Calculated properties

At the LC-ωPBE-D3(BJ)/SMD//B3LYP-D4 with no outer waters level, the aqueous conversion of [Ir(C3H2O4)(H2O)4]⁺ (octahedral, singlet, ligand bound by 2 carboxyl O) to [Ir(C3H3O4)(OH)(H2O)4]⁺ (octahedral, singlet, ligand bound by 1 carboxyl O, protonated at carboxyl O) (balanced by liquid water; ligand, in any protonation state: malonate) (remark: not checked against measurements) shows a standard Gibbs energy difference (products − reactants) at 25 °C of 34.7 kJ mol⁻¹.